Computed values

| compound | system | functional | remark | Ga 2p3/2 binding energy (referenced to the vacuum level of the adsorbate-free surface, calibrated to one measured line) [eV] |
|---|---|---|---|---|
| bare β-Ga₂O₃ (010) surface | surface Ga atom (bonded to H and 3 O; 0.1 Å above the adsorbate-free surface's top heavy atom) beside the adsorbed product of the step H2 → H* + H* (H2 dissociates at a bond to H), θ = 0.73 nm⁻² | r2SCAN ΔSCF on r2SCAN+rVV10 geometries | its lab check passed, but had no case like this; the surface is metastable, as it has a lower form; its calibration, in a metal, may not carry over; the product may have lower forms | 1123.20 |
| clean GaN(101̄0) surface | surface Ga atom (bonded to 3 N, and to I of the adsorbate; level with the adsorbate-free surface's top heavy atom) beside reacted SiH2I2 (split into H2ISi (on Ga and N) and I (on Ga)), θ = 1.01 nm⁻² | PBEsol ΔSCF on r2SCAN+rVV10 geometries | its lab check passed, but had no case like this; its calibration, in a metal, may not carry over; other products may be lower | 1122.34 |
| hydroxylated rutile SnO2(110), with 4.7 terminal OH and 4.7 bridging OH per nm² | Ga atom (in C2H6GaO; bonded to O and C, and to 2 O of the surface) of the adsorbed product of the step O-GaEt2* + H2O → O-GaEt(OH)* + C2H6 (earlier: GaEt3 binds at O-H and loses Et as C2H6), coverage 0.78 per nm² | PBEsol ΔSCF on r2SCAN+rVV10 geometries | its lab check passed, but had no case like this; its calibration, in a metal, may not carry over; the product may have lower forms | 1122.49 |
| amorphous InGaZnO4 with 6.9 OH per nm² | surface Ga atom (bonded to 4 O, and to N of the adsorbate; 1.0 Å below the adsorbate-free surface's top heavy atom) beside the adsorbed product of the step O-Zr(NMe2)3* + H2O → O-Zr(NMe2)2(OH)* + HNMe2 (earlier: Zr(NMe2)4 binds at O-H and loses NMe2 as HNMe2), coverage 0.86 per nm² | HSE06 ΔSCF on r2SCAN+rVV10 geometries | its lab check passed, but had no case like this; one small patch, and a learned potential made the glass; the surface is metastable, as it has a lower form; its calibration, in a metal, may not carry over; the product may have lower forms | 1121.93 |